When Nb₃WMo₄ (No. 123) is calculated with r2SCAN, the Nb 4d electron count per atom (filled states) is 4.2, the centre of gravity of the occupied Nb 4d states with respect to the Fermi energy is -2.24 eV, the W 5d electron count per atom (filled states) is 4.8, the centre of gravity of the occupied W 5d states with respect to the Fermi energy is -2.53 eV, the Mo 4d electron count per atom (filled states) is 5.2 and the centre of gravity of the occupied Mo 4d states with respect to the Fermi energy is -2.22 eV.